| crystal | symmetry | case | method | remark | hole effective mass m_h* harmonically averaged over directions [m0] |
|---|---|---|---|---|---|
| tetragonal H2S | #102 | - | LDA | - | 0.760 |
| tetragonal CaO6PbSn2 | #99 | - | PBE | doubtful | 1.515 |
| rhombohedral AlO3Y | #167 | - | PBE | - | 0.935 |
| monoclinic Cd4MgTe6Zn | #8 | -0.5% biaxial strain in the (001) plane | r2SCAN | - | 0.260 |
| rhombohedral BiLa2O6Ti | #146 | - | PBE+U | doubtful | 4.342 |
| Cd2ZnSeTe2 | Imm2 | +2% biaxial strain in the (100) plane | PBEsol | doubtful: the gap is so narrow that the bands may be inverted | 0.093 |
| trigonal BeSeTeZn | #156 | - | PBEsol | - | 0.287 |
| tetragonal Br3Cl3Cs2Pb2 | #115 | +3% biaxial strain in the (001) plane, other dimensions held | PBEsol | - | 0.221 |